Calculated properties

chalcopyrite magnesium germanium diphosphide (under +1.5% shear between [100] and [001]) was studied in LC-ωPBE+SOC, where its calculated band gap equals 6.3 eV. When unstrained MgGeP2 (sphalerite, F-43m) is measured, the band gap is 2.0 eV.
Within r²SCAN, KClF2 (P63/mmc, hexagonal) (remark: doubtful) is found to have a hole mass (harmonic mean over directions) of 3.315 m_e.
Within PET-OMAD-S (machine-learned potential), KPbSb (P4/nmm, tetragonal) is found to have a bulk modulus of 19 GPa.
Within PET-MAD-S 1.6 (machine-learned potential), Pb4ZnS5 (R-3m, rhombohedral) is found to have a volume of 24 Å³ per atom.
Within LDA, Mg2Te3O (P21) is found to have a formation energy of -1.1 eV per atom.
LiZn2GaS4 (I-42m, tetragonal) (at 5 gigapascals) was studied in r2SCAN0, where its volume equals 18 Å³ per atom.
In3GaP2Sb2 (C2, monoclinic) (+2% (100) biaxial strain) was studied in GW (G0W0@r2SCAN), where its calculated band gap equals 0.6 eV.
Within PBEsol, VZrTaO6 (P42nm, tetragonal) (using the VRuTaO6 cell parameters) is found to have a net magnetic moment of 0.2 μB per atom.
ErNbAl4 (F-43m, cubic) was studied in PBEsol, where its volume equals 17 Å³ per atom.
ZrSi4C5 (I-4) was studied in PET-OMAD-S (machine-learned potential), where its volume equals 11 Å³ per atom.
Cu2InAlTe4 (I-42m, tetragonal) was studied in PBEsol, where its lowest optical phonon at the zone centre (negative if imaginary) equals 48.38 cm⁻¹, its mean lattice thermal conductivity at 300 K equals 9.367 W/(m K), its lattice thermal conductivity across the c axis at 300 K equals 9.846 W/(m K), its lattice thermal conductivity along the c axis at 300 K equals 8.408 W/(m K) and its mean lattice thermal conductivity at 300 K with a single isotope of each element equals 9.531 W/(m K).
Within PBEsol+D3, Cu2SiS3 (Cmc21) is found to have a volume of 17 Å³ per atom.